Computed values

crystal & symmetry & method & remark & ΔH$_{mix}$ relative to Ge$_3$Si (Cm) and Ge$_3$Sn (Cm) [meV per atom] \\
\hline
Ge$_9$SnSi$_2$ & Cm & PBEsol+SOC & doubtful: it includes the strain energy of another functional's geometry & 9.177 \\
Ge$_9$Sn$_2$Si & Cm & PBEsol+SOC & doubtful: it includes the strain energy of another functional's geometry & 4.972 \\